Within r2SCAN+rVV10, an O vacancy near the interface of orthorhombic Hf0.5Zr0.5O2(100) on amorphous SiO2 (1.8 Å into the amorphous SiO2 from interface 1, total charge 0, reaction: Si-Si + H2O → Si-OH + H-Si) (remark: one path at one site in one model; the bonds that change differ from those named; not checked against measurements) is found to have a barrier for the forward reaction of 2.16 eV, a reverse energy barrier of 1.79 eV and an energy of the final state relative to the initial state of 0.36 eV.
ordinary Hf–O bond in the vicinity of the interface of amorphous HfO2 on amorphous InGa3Zn2O8 (1.6 Å into the amorphous HfO2 from interface 2, total charge 0, reaction: Hf-O + H2 → Hf-H + H-O) was studied in HISS (remark: one path at one site in one model; not checked against measurements), where its barrier for the forward reaction equals 0.93 eV, its reverse energy barrier equals 0.40 eV and its energy of the final state relative to the initial state equals 0.53 eV.
Within HSE06, nitrogen vacancy near the interface of (0001)-oriented Al0.25Ga0.75N with Al2O3 (6.1 Å into the Al0.25Ga0.75N from interface 2, the N face, (000-1), of Al0.25Ga0.75N against Al2O3, total charge +2, reaction: H in the N vacancy → the vacancy + H on a nearby anion) (remark: one path at one site in one model; not checked against measurements) is found to have a barrier for the forward reaction of 2.27 eV.
Within HSE06, an O vacancy near the interface between monoclinic HfO2(001) and amorphous SiO2, HfO2 on top (5.9 Å into the monoclinic HfO2 from interface 1, total charge +1, reaction: H in the O vacancy → the vacancy + H on a nearby anion) (remark: one path at one site in one model; not checked against measurements) is found to have a barrier for the forward reaction of 2.88 eV, a reverse energy barrier of 0.04 eV and an energy of the final state relative to the initial state of 2.84 eV.
a C dangling bond (backed by three Si, a C adatom over a second-layer C) near the interface of nitrided SiO2 on the polar faces of 4H-SiC (0.5 Å into the amorphous SiO2 from interface 1, the Si face, (0001), of 4H-SiC against nitrided SiO2, total charge +1, reaction: C-H + H on an anion → bare C + H2) was studied in HSE06 (remark: one path at one site in one model; the bonds that change differ from those named; an end point may not be fully relaxed; more than one step, with one saddle converged; the path dips below its start; the reactants have a lower arrangement; this method missed its lab check), where its barrier for the forward reaction equals 1.22 eV.
an N dangling bond bonded to two Si, close to the interface of Si3N4 on polar Al0.25Ga0.75N faces (3.3 Å into the amorphous Si3N4 from interface 1, the metal face, (0001), of Al0.25Ga0.75N against Si3N4, total charge 0, reaction: N• + H2 → N-H + H) was studied in r2SCAN (remark: one path at one site in one model; not checked against measurements), where its barrier for the forward reaction equals 0.19 eV, its reverse energy barrier equals 0.69 eV and its energy of the final state relative to the initial state equals -0.50 eV.
Si dangling bond (Ge, O, Si back bonds) near the interface in HfO2/SiO2/Si0.5Ge0.5(001) strained to match Si (0.7 Å into the Si0.5Ge0.5 from interface 1, the upper (001) face of Si0.5Ge0.5 against SiO2, total charge 0, reaction: Si• + HF → Si-F + H) was studied in LC-ωPBE (remark: one path at one site in one model; the released atom ends up bonded, not free; an end point may not be fully relaxed; not checked against measurements), where its barrier for the forward reaction equals 1.47 eV, its reverse energy barrier equals 2.15 eV and its energy of the final state relative to the initial state equals -0.68 eV.
A Si dangling bond (backed by three Si, a centre of the Pb family) near the interface of SiO2 on (001) silicon (model 2) (1.2 Å into the Si from interface 2, total charge 0, reaction: Si-H + H′2 → Si-H′ + HH′) was studied in HSE06 (remark: one path at one site in one model; the reactants have a lower arrangement; this method missed its lab check), where its barrier for the forward reaction equals 2.40 eV and its energy of the final state relative to the initial state equals -0.11 eV.
Within HSE06, O vacancy in the vicinity of the a-SiO2/a-ZrO2 interface (5.6 Å into the amorphous ZrO2 from interface 1, total charge +1, reaction: H in the O vacancy → the vacancy + H on a nearby anion) (remark: one path at one site in one model; not checked against measurements) is found to have a barrier for the forward reaction of 2.66 eV.
a Si3≡Si• dangling bond near the HfO2/Si(001) interface (0.6 Å into the Si from interface 1, the upper (001) face of Si against HfO2, total charge 0, reaction: Si• + H2 → Si-H + H) was studied in r2SCAN (remark: one path at one site in one model; the released atom ends up bonded, not free; the same calculation in HSE06 missed its lab check), where its barrier for the forward reaction equals 1.03 eV, its reverse energy barrier equals 0.74 eV and its energy of the final state relative to the initial state equals 0.30 eV.
an O vacancy near the interface of amorphous Al2O3 on amorphous InGaZn4O7 (5.1 Å into the amorphous Al2O3 from interface 2, total charge +1, reaction: H in the O vacancy → the vacancy + H on a nearby anion) was studied in r2SCAN (remark: one path at one site in one model; may include a change elsewhere in the stack; not checked against measurements), where its barrier for the forward reaction equals 2.50 eV, its reverse energy barrier equals 0.95 eV and its energy of the final state relative to the initial state equals 1.55 eV.
an N dangling bond (backed by three Ga) near the interface of SiO2 on GaN(1-100) (0.7 Å into the GaN from interface 2, total charge 0, reaction: N• + H2 → N-H + H) was studied in RPBE (remark: one path at one site in one model; not checked against measurements), where its barrier for the forward reaction equals 0.32 eV, its reverse energy barrier equals 0.53 eV and its energy of the final state relative to the initial state equals -0.21 eV.
Within HSE06, host O atom near the interface of a-Al2O3 on a-InGa3Zn2O8 (1.2 Å into the amorphous Al2O3 from interface 1, total charge +1, reaction: O-H → H on another O, sought towards the channel's middle) (remark: one path at one site in one model; the reactants have a lower arrangement; not checked against measurements) is found to have a barrier for the forward reaction of 0.36 eV.
an N dangling bond (backed by two Si) near the interface of Si3N4 on the polar faces of GaN (1.8 Å into the amorphous Si3N4 from interface 2, the N face, (000-1), of GaN against Si3N4, total charge 0, reaction: N-H → bare N + H on a nearby anion) was studied in HISS (remark: one path at one site in one model; not checked against measurements), where its barrier for the forward reaction equals 1.49 eV, its reverse energy barrier equals 1.39 eV and its energy of the final state relative to the initial state equals 0.10 eV.
vacant O site near the junction of GeO2 with the (001) surface of Ge (5.1 Å into the amorphous GeO2 from interface 2, total charge 0, reaction: Ge-Ge + H2 → Ge-H + H-Ge) was studied in HSE06 (remark: one path at one site in one model; may include a change elsewhere in the stack; not checked against measurements), where its barrier for the forward reaction equals 1.55 eV, its reverse energy barrier equals 2.57 eV and its energy of the final state relative to the initial state equals -1.02 eV.
near-interface Si dangling bond (back bonds: 2 N, 1 O) in Si4O5N2 on Si(001) (1.9 Å into the amorphous Si4O5N2 from interface 1, total charge 0, reaction: Si-H + H′2 → Si-H′ + HH′) was studied in r2SCAN+rVV10 (remark: one path at one site in one model; not checked against measurements), where its barrier for the forward reaction equals 2.73 eV, its reverse energy barrier equals 2.73 eV and its energy of the final state relative to the initial state equals 0.00 eV.
Within HSE06, a Si dangling bond with three Si back-bonds near the SiO2/Si0.75Ge0.25(001) interface, the Si0.75Ge0.25 strained to Si (0.8 Å into the Si0.75Ge0.25 from interface 2, total charge 0, reaction: Si-H + H′2 → Si-H′ + HH′) (remark: one path at one site in one model; this method missed its lab check) is found to have a barrier for the forward reaction of 2.46 eV, a reverse energy barrier of 2.46 eV and an energy of the final state relative to the initial state of 0.00 eV.
Within HSE06, normal O site near the interface of an amorphous SiO2 film on amorphous InGaZnO4 (model 2) (0.4 Å into the amorphous SiO2 from interface 1, total charge +1, reaction: O-H → H on another O, sought towards the channel's middle) (remark: one path at one site in one model; not checked against measurements) is found to have a barrier for the forward reaction of 0.21 eV, a reverse energy barrier of 0.23 eV and an energy of the final state relative to the initial state of -0.02 eV.
Within HISS, a regular O atom near the interface of amorphous HfO2 on amorphous InGaZn4O7 (0.2 Å into the amorphous HfO2 from interface 1, total charge +1, reaction: O-H → H on another O, sought towards the channel's middle) (remark: one path at one site in one model; not checked against measurements) is found to have a barrier for the forward reaction of 0.53 eV, a reverse energy barrier of 0.43 eV and an energy of the final state relative to the initial state of 0.09 eV.
a dangling bond on an As atom back-bonded to one As, one Ga and one In, near the interface between Al2O3 and In0.5Ga0.5As(001) terminated by As (1.3 Å into the In0.5Ga0.5As from interface 1, the upper As-terminated (001) face of In0.5Ga0.5As against Al2O3, total charge 0, reaction: As-H + H′2 → As-H′ + HH′) was studied in HSE06 (remark: one path at one site in one model; not checked against measurements), where its barrier for the forward reaction equals 2.28 eV, its reverse energy barrier equals 1.75 eV and its energy of the final state relative to the initial state equals 0.53 eV.
ordinary In–O bond in the vicinity of the interface of amorphous HfO2 on amorphous In3GaZn2O8 (2.3 Å into the amorphous In3GaZn2O8 from interface 1, total charge 0, reaction: among the atoms of In-O + HF, a step that breaks O-H and forms O-H) was studied in HSE06 (remark: one path at one site in one model; a more direct path may be much lower; not checked against measurements), where its barrier for the forward reaction equals 1.49 eV and its reverse energy barrier equals 1.07 eV.
Within r2SCAN+rVV10, ordinary Ga–O bond in the vicinity of the interface of amorphous HfO2 on amorphous InGaZnO4 (1.4 Å into the amorphous InGaZnO4 from interface 2, total charge 0, reaction: among the atoms of Ga-O + H2, a step that breaks Ga-O and H-H and forms Ga-O, In-H, Zn-O and O-H) (remark: one path at one site in one model; a more direct path may be much lower; not checked against measurements) is found to have a barrier for the forward reaction of 0.86 eV and a reverse energy barrier of 0.98 eV.
Within r2SCAN, an O vacancy near the interface of amorphous Al2O3 on amorphous InGaZnO4 (1.4 Å into the amorphous Al2O3 from interface 2, total charge 0, reaction: the O vacancy + H2 → 2 H on its cations) (remark: one path at one site in one model; not checked against measurements) is found to have a barrier for the forward reaction of 1.29 eV, a reverse energy barrier of 1.96 eV and an energy of the final state relative to the initial state of -0.68 eV.
Within RPBE, an N dangling bond (backed by three Ga) near the interface of Al2O3 on GaN(0001) (1.1 Å into the GaN from interface 2, the N face, (000-1), of GaN against Al2O3, total charge 0, reaction: N-H + H′2 → N-H′ + HH′) (remark: one path at one site in one model; not checked against measurements) is found to have a barrier for the forward reaction of 1.68 eV, a reverse energy barrier of 1.68 eV and an energy of the final state relative to the initial state of 0.00 eV.